{"compound": "InGa3O6", "space_group": "R3", "method": "DFT-PBE", "volume per atom [Å^3/atom]": 10.8}
{"compound": "Cd", "system": "(111) thin film, about 13 Å thick, with Sn for the outermost Cd", "method": "PW91", "remark": "doubtful", "N(E) within ~0.2 eV of EF [states/eV per atom]": 0.431}
{"compound": "MnS", "space_group": "R-3m", "system": "neutral Mn vacancy defect (VMn), 28-atom cell", "method": "DFT-PBE", "mean radial displacement of the defect's first coordination shell (positive outward) [Å]": 0.138, "greatest distance moved by any host atom [Å]": 0.150}
{"compound": "ZrNiAl", "space_group": "P-62m", "system": "(10-10) surface, 17.9 Å film", "method": "DFT (LDA)", "N(E) within ~0.2 eV of EF [states/eV per atom]": 0.652}
{"compound": "AgTlSe2", "space_group": "R3m", "system": "(11-20) surface plane, 6.5 Å film", "method": "PBEsol+D3(BJ)", "remark": "doubtful: it includes the strain energy of another functional's geometry", "E_surf [J/m2]": 0.55}
{"compound": "ZnSnAsP", "space_group": "Cc", "system": "(010) surface plane, 4.1 Å film", "method": "HSE06@PBE", "computed minimum direct band gap [eV]": 1.971}
{"compound": "Y3Sc3FeP2", "space_group": "Amm2", "method": "PET-OMat-S (machine-learned potential)", "bulk modulus B0 [GPa]": 68}
{"compound": "TaSi2", "space_group": "Fddd", "system": "Zr atom occupying a Ta lattice site (ZrTa), 25% Zr", "method": "DFT-r2SCAN", "N(E) within ~0.4 eV of EF [states/eV per atom]": 0.278}
{"compound": "WMo2", "space_group": "Fmmm", "system": "(010) surface plane, 4.4 Å film", "method": "DFT-PBE", "remark": "doubtful: it includes the strain energy of another functional's geometry", "E_surf [J/m2]": 2.85}
{"compound": "Bi2Te3", "space_group": "R-3m", "system": "two-dimensional crystal, 3 layers", "method": "DFT (LDA)", "electron affinity (EA) [eV]": 4.68, "experiment": "Bi2Te3 (R-3m): electron affinity = 5.2 eV"}
{"compound": "GaSbP6", "space_group": "R3m", "system": "(11-20) surface, 7.3 Å film", "method": "DFT-PBEsol", "electron affinity (EA) [eV]": 4.52}
{"compound": "SnSb2Te4", "space_group": "R-3m", "system": "two-dimensional crystal, 1 layer", "method": "optB88-vdW", "IP [eV]": 5.13}
{"compound": "CoNiSi4", "space_group": "P4/mmm", "system": "neutral Si vacancy defect (VSi), 24-atom cell", "method": "DFT (LDA)", "N(E) within ~0.4 eV of EF [states/eV per atom]": 0.327}
{"compound": "ZnSiO3", "space_group": "Ibam", "method": "DFT-PBEsol", "⟨ε∞⟩": 2.701, "zero-frequency electronic refractive index (directional average)": 1.643, "experiment": "ZnSiO3 (amorphous): refractive index = 1.65 (at 589 nm)"}
{"compound": "rock-salt PbTe", "space_group": "Fm-3m", "system": "(001) surface, 9.7 Å film", "method": "DFT-PBEsol", "IP [eV]": 4.55, "experiment": "PbTe (Fm-3m): ionisation energy = 5 eV (sum of gap and electron affinity)"}
{"compound": "CdSn2Te3", "space_group": "P-3m1", "system": "(10-10) surface plane, 3.9 Å film", "method": "DFT-PBE", "mean nearest-neighbour distance [Å]": 2.877, "z_max − z_min of the slab's atomic positions [Å]": 2.151, "shortest interatomic distance d_min [Å]": 2.811}